DFT results

Holes in SrLaTa$_2$O$_3$N$_3$ (space group P1) was studied in HSE06 + spin-orbit coupling, where its thermoelectric power at 600 K and a carrier density of 1e+18 cm⁻³ equals 694 uV/K, its thermoelectric power at 600 K and a carrier density of 1e+19 cm⁻³ equals 496 uV/K, its thermoelectric power at 600 K and a carrier density of 1e+20 cm⁻³ equals 299 uV/K and its thermoelectric power at 600 K and a carrier density of 1e+21 cm⁻³ equals 116 uV/K.
LiTi$_2$O$_4$ (space group P2/m) was studied in r2SCAN+U (remark: In frozen waves, with the same functional and other k-points, the mode nearest to the one at 513i cm⁻¹ lies at 491i, so that frequency is doubtful; In frozen waves, with the same functional and other k-points, the mode nearest to the one at 36 cm⁻¹ lies at 74, so that frequency is doubtful), where its Δa/a$_0$ in percent at a ΔV/V$_0$ of 1% equals 0.38, its percent change in lattice parameter b per 1% change in volume equals 0.33 and its relative change in cell parameter c (%) for a relative volume change of 1% equals 0.29.
HgCd$_5$O$_6$ (space group C2/m) was studied in r²SCAN (remark: may be too low, without LO-TO splitting), where its maximum phonon wavenumber equals 461 1/cm.
Within r²SCAN, Sm2Ta2O7Cl2 (space group C2/m) (at 300 K) is found to have a size of cubic forces relative to harmonic forces in per cent for classical thermal motion of 13, a % of heat-carrying phonon scattering from 4ph processes of 5 and a coherences' conductivity κ$_C$ as a percentage of total lattice thermal conductivity of 6.
Within r2SCAN+rVV10, Ga$_2$GeTe (space group I-42d) (600 K) is found to have a median mean free path (MFP) of heat-conducting phonons of 41 nm, a median speed of heat-carrying phonons of 2.0 km s⁻¹ and a median τ of heat-carrying phonons of 20 ps.
MgTe6O13 (space group R-3) (at 600 K) was studied in r²SCAN, where its lattice thermal conductivity (k$_L$) equals 1.2 W/(m·K), its κ$_L$ (isotopically pure) equals 1.2 W/(m·K), its polycrystalline lattice thermal conductivity (100 nm grain size) equals 1.1 W/(m·K), its thermal diffusivity of the lattice equals 0.43 mm²/s, its volumetric heat capacity at constant volume equals 2.68 MJ/(m³ K) and its heat-capacity-weighted phonon–phonon linewidth in per cent of frequency equals 7.6.
Within r2SCAN + spin-orbit coupling, holes in cubic perovskite KZnF$_3$ is found to have a largest ratio of power factor to scattering time at room temperature of 38 ×10¹⁰ W/(m K² s), a largest ratio of power factor to scattering time at 600 K of 69 ×10¹⁰ W/(m K² s) and a largest ratio of power factor to scattering time at 900 K of 92 ×10¹⁰ W/(m K² s).
Within r²SCAN, Au$_2$TiAl (space group Fm-3m) (remark: has imaginary modes) is found to have a most negative vibrational frequency of the lattice of -16 1/cm and a maximum phonon wavenumber of 266 1/cm.
Ca$_2$Bi (space group I4/mmm) was studied in r2SCAN + spin-orbit coupling (remark: The undoped crystal's own electrons and holes change the coefficient by 10 μV/K or more up to 10¹⁹ per cm³ at 300 K, up to 10²⁰ at 600 K and up to 10²¹ at 900 K, and the second set's often at heavier doping and lower temperature too. Those values, of which some even have their sign reversed, hang on the gap, and on giving electrons and holes the same relaxation time. r2SCAN usually makes a gap too narrow. HSE06 gives these bands a gap of 0.44 eV), where its intrinsic a-axis conductivity normalised by the relaxation time τ at room temperature equals 0.41 ×10¹⁸ per Ω m s, its intrinsic a-axis conductivity normalised by the relaxation time τ at 600 K equals 3.6 ×10¹⁸ per Ω m s, its intrinsic a-axis conductivity normalised by the relaxation time τ at 900 K equals 8.6 ×10¹⁸ per Ω m s, its undoped conductivity σ along lattice vector c divided by scattering time τ at room temperature equals 0.13 ×10¹⁸ per Ω m s, its undoped conductivity σ along lattice vector c divided by scattering time τ at 600 K equals 0.68 ×10¹⁸ per Ω m s and its undoped conductivity σ along lattice vector c divided by scattering time τ at 900 K equals 1.2 ×10¹⁸ per Ω m s.
PaPt$_3$ (space group P6$_3$/mmc) was studied in r²SCAN, where its plasma frequency ω$_p$ equals 3.4 eV, its RMS Fermi speed equals 0.42 ×10⁶ m/s, its sum of the spin-up and spin-down DOS at the Fermi energy equals 0.45 per eV per atom, its electron–phonon coupling constant λ equals 0.29, its transport e-ph coupling strength (λ$_{tr}$) equals 0.28 and its energy below which phonons contribute 50% of the transport coupling constant λ$_{tr}$ equals 9.4 meV.
Pr3WO6(BO3) (space group P63) was studied in r²SCAN, where its maximum phonon wavenumber equals 1342 1/cm, its zone-center wavenumber ν$_{LO}$ of the highest longitudinal mode equals 1342 1/cm, its mean phonon frequency equals 399 1/cm, its first-moment Debye temperature equals 765 K, its widest gap in the phonon density of states equals 317 1/cm and its energy of zero-point lattice vibrations equals 74.2 meV atom⁻¹.
SrMnTeO$_6$ (space group P312) was studied in r2SCAN+U and HSE06, where its strongest IR peak position equals 480 1/cm, its absolute infrared intensity of the most intense band equals 2884 km/mol, its combined IR intensity of all vibrational modes equals 6152 km/mol and its largest ω$_{LO}$ among the polar modes equals 729 1/cm.